{"formula": "Au6CdPd", "sg": "I4/mmm", "case": "at a pressure of 4 GPa", "xc": "HSE06", "remark": "without LO-TO splitting", "highest zone-center phonon frequency [cm-1]": 164}
{"formula": "Hg3Se2Te3Zn2", "sg": "R3m", "xc": "r2SCAN", "volume [Å³/atom]": 30.3}
{"formula": "PtAu5", "sg": "Cmmm", "case": "-2.4% biaxial strain in the (100) plane", "xc": "SevenNet-l3i5 (machine-learned potential)", "energy relative to the unstrained cell [meV/atom]": 6.111, "mean in-plane stress, positive in tension [GPa]": -2.566}
{"formula": "TiW2NbC2", "sg": "Pm", "case": "on the lattice of TiTa2NbC2", "xc": "PBEsol", "phonon-limited resistivity at 300 K [μΩ cm]": 21.8}
{"formula": "SrCa2Zn", "sg": "P4/mmm", "xc": "LDA", "lowest optical phonon at the zone centre (negative if imaginary) [cm⁻¹]": 66.09}
{"formula": "Br3Cl3Cs2Zr", "sg": "P1", "xc": "r2SCAN", "density [g/cm³]": 3.800, "mean distance to the nearest neighbour [Å]": 2.807, "lattice constant a [Å]": 6.248, "lattice constant b [Å]": 7.513, "lattice constant c [Å]": 7.525, "mean distance from Cl to its nearest neighbour [Å]": 2.470}
{"formula": "In5AlN4As2", "sg": "P3m1", "xc": "PET-OMat-S (machine-learned potential)", "volume [Å³/atom]": 18.8}
{"formula": "GeO4Ti", "sg": "I-4m2", "xc": "PBEsol", "volume [Å³/atom]": 11.1}
{"formula": "IrSc2Sn", "sg": "P4/mmm", "xc": "SevenNet-0 (machine-learned potential)", "lowest optical phonon at the zone centre (negative if imaginary) [cm⁻¹]": 42.85}
{"formula": "Ba2Ga4Te3Se5", "sg": "Pm", "xc": "LDA", "mean electron effective mass [m_e]": 0.30}
{"formula": "AlGa4InP6", "sg": "P3m1", "xc": "PBEsol", "volume [Å³/atom]": 21.0}
{"formula": "Bi2BrISe2", "sg": "Pm", "xc": "r2SCAN+D4", "mean electron effective mass [m_e]": 0.27}